We ran DFT (r2SCAN) on AlFe3 (P2/m) and found that its Fermi-level DOS projected onto Fe 3d orbitals (per eV per Fe atom) is 0.43 and its Fermi-level DOS projected onto Al 3p orbitals (per eV per Al atom) is 0.20.